When Hf3Ni2AuZn3 [P-62m] is calculated with r2SCAN meta-GGA, the field gradient Vzz (Hf) is 9.50 ×10²¹ V/m², the field gradient's asymmetry (Hf) is 0.04, the quadrupole coupling size (Hf) is 774 MHz and the highest NQR line (Hf) is 166 MHz. When Pt₄Fe₅ [I4/mmm] is calculated with r2SCAN meta-GGA, the field gradient Vzz (Pt) is 3.20 ×10²¹ V/m² and the field gradient's asymmetry (Pt) is 0.85. When Al₃AuTi₂ [R3̄m] is calculated with r2SCAN meta-GGA, the field gradient Vzz (Au) is 7.03 ×10²¹ V/m² and the field gradient's asymmetry (Au) is 0.00. When NpBiTl₂S₄ [P2/m] is calculated with r²SCAN+rVV10, the field gradient Vzz (Bi) is 7.18 ×10²¹ V/m², the field gradient's asymmetry (Bi) is 0.77, the quadrupole coupling size (Bi) is 73.2 MHz and the highest NQR line (Bi) is 11.6 MHz.